Calculated properties

PBEsol on HSE06 geometries gives interstitial H (charge -1; 0.1 Å into the amorphous Al2O3 from the interface at the Ga face (0001) of GaN; nearest its centre are H at 0.0 Å, Ga at 1.8 Å and Ga at 2.0 Å) in a stack of Al₂O₃/GaN(0001) stack (remark: atoms' shifts narrowly missed their lab check; one small model of the interface; the glass has partly ordered) a defect-induced Al 2p BE shift without final-state effects (mean of 2 atoms 3.5 Å from the defect center) of -0.34 eV, a change in initial-state O 1s binding energy caused by the defect at one atom 3.5 Å from its centre of -0.30 eV and a change in initial-state O 1s binding energy caused by the defect at one atom 3.6 Å from its centre of -0.21 eV.
PBEsol on HSE06 geometries predicts that an O vacancy (charge +2; 4.3 Å into the amorphous Al2O3 from the interface; nearest its centre are Al at 2.0 Å, O at 2.0 Å and Al at 2.1 Å) in a stack of amorphous Al2O3 on amorphous InGaZnO4 (remark: atoms' shifts narrowly missed their lab check; one small model of the interface; includes a wider rearrangement of the stack) has a change in initial-state Al 2p binding energy caused by the defect at one atom 2.0 Å from its centre of 0.71 eV, a change in initial-state O 1s binding energy caused by the defect at one atom 2.0 Å from its centre of 0.41 eV, an initial-state contribution to the defect-induced Al 2p binding-energy shift ΔEB of an individual atom 2.1 Å from the defect center (algebraically lower of 2 distinct shifts at that distance) of 0.56 eV, a defect-induced ΔEB(Al 2p) (initial state, one atom 2.1 Å from the defect center, higher of 2 distinct values there) of 0.94 eV, a change in initial-state O 1s binding energy caused by the defect at one atom 2.1 Å from its centre of 1.46 eV and a change in initial-state O 1s binding energy caused by the defect at one atom 2.3 Å from its centre of 0.95 eV.